Simulation summary

DLPNO-CCSD(T)/CBS//B3LYP-D4 plus ωB97M-V/SMD solvation predicts that the aqueous cleavage of the Ge-Si bond of GeH2(SiH3)-SiH3 (a cluster model of SiGe) by OH⁻ (2 further explicit waters, etchant at 1 mol/L, direct path with no adduct) (remark: this method missed its lab check; ωB97M-V's barriers for Ge and SiGe are far above those from measured etch rates) has a ΔG‡(25 °C, largest rise from reactants or any earlier minimum) of 113.6 kJ mol⁻¹ and a common logarithm of the transition-state theory (TST) rate per bond per second in 1 molar etchant at 25 °C of -7.1.